Simulation summary

1. Hf4CO (P21/c), interstitial O: DFT (r2SCAN) single-atom oxygen binding energy in the host 4.99 eV, ΔV_rel(O_i) 0.1 Å³, ΔM_tot of the cell on adding one O atom 0.00 Bohr magnetons
2. Fe-Ni compound Fe₅Ni₇ (C2/m), (312) surface plane, slab: large: learned potential, on a structure that it relaxed and DFT didn't hydrogen adsorption energy predicted by a machine-learning interatomic potential on a structure optimised by the potential rather than by DFT -0.57 eV, CO adsorption energy from a machine learning potential (structure relaxed with that potential, not DFT) -1.35 eV, MLIP adsorption energy of H relative to that of CO (MLIP-relaxed structure, no DFT relaxation) 0.78 eV
3. magnesium chromium oxide MgCrO₄ (C2/m): DD-r2SCANH DD-r²SCANH E_g(min. direct) − E_g(fundamental) 0.00 eV
4. strontium scandium oxide Sr₃Sc₄O₉ (R3), (011̄5) surface plane: DFT (r2SCAN) surface energy γ 1.19 J m⁻²
5. Tl₂Mg(CO₃)₂(0001) surface (R3̄m): HSE06, as a correction to r2SCAN+rVV10 (remark: the crystal distorts in a learned potential) ionization energy of the lowest-energy surface (HSE06) 5.83 eV, HSE06 electron affinity 1.12 eV
6. lithium tungsten oxide Li₃WO₄ (P2/c), (101̄) surface plane: DFT (r2SCAN) VBM depth below vacuum 3.24 eV
7. silver bismuth indium selenide AgBi₁₁In₂₀Se₄₈ (P1): r2SCAN+rVV10 average volume per atom 28.5 Å³ per atom
8. strontium arsenide Sr₂As (I4/mmm), (110) surface plane: DFT (r2SCAN) electron work function 2.05 eV
9. mercury cadmium telluride HgCd₃Te₄ (P4̄m2): r2SCAN+rVV10 average volume per atom 34.6 Å³ per atom
10. Hf-Ru-In compound Hf₃Ru₄In (Im3̄m), (321) surface plane: DFT (r2SCAN) surface energy γ 2.57 J m⁻²
11. zirconium lead sulfide Zr₅Pb₃S (P6₃/mcm), (112̄2) surface plane: the study of adsorption in HSE06 (starting from r2SCAN's structures) HSE06-calculated hydrogen adsorption energy ΔE_H -1.19 eV
12. silver copper zirconium telluride AgCuZrTe₃ (C2/m): hybrid DFT (HSE06) computed smallest direct gap 0.83 eV, computed band gap in the presence of spin-orbit coupling 0.46 eV
13. Pr3NSe3 (Pnma): hybrid DFT (HSE06) (remark: 4f levels left out) computed E_gap 1.68 eV
14. lead niobium telluride Pb₁₅NbTe₂₄ (P1): r2SCAN+rVV10 largest atom-resolved magnetic moment 1.71 Bohr magnetons, volume magnetization μ_0M 0.00 T, E(lowest non-FM order) − E(FM) -3 meV per magnetic atom
15. mercury titanium nitride HgTi₃N₂ (P6₃/mmc), (101̄0) surface plane: the study of adsorption in HSE06+D4 (starting from r2SCAN's structures) ΔE_H* (HSE06+D4) -1.15 eV, energy of adsorption of OH from the D4-corrected HSE06 hybrid functional -2.34 eV, HSE06-D4 adsorption energy of H relative to that of OH 1.19 eV
16. Fe7Ti5O18 (P1): r2SCAN+U density 4.83 g/cm³, formation energy with respect to competing phases 11 meV atom⁻¹